Calculated properties

formula & symmetry & system & functional & theoretical Eg [eV] \\
\hline
cubic AlSe & Fm-3m & - & AM05 & 0.0 \\
orthorhombic ordered Ga0.25Al0.75P0.5As0.5 & Pmm2 & at p = 1.5 GPa & HSE06 & 2.1 \\